Task: estimate the HSE06 hybrid DFT result for a dangling bond on twofold Si-coordinated N with H added near the Si₃N₄/Si(001) interface (a-Si₃N₄ side of interface 1, d = 3.1 Å) (remark: one site in one model; a lower structure may be missing; not checked against measurements).
Answer: EB for H relative to H_i 4.3 Å into a-Si₃N₄ (EF at Si VBM, EB > 0 bound) 1.51 eV, binding energy of H referenced to interstitial H (4.3 Å into the amorphous Si₃N₄), Fermi energy at mid-gap of Si, positive = bound 1.51 eV and H binding energy (positive if bound) relative to interstitial H 4.3 Å into amorphous Si₃N₄, Fermi level at the CBM of Si 1.51 eV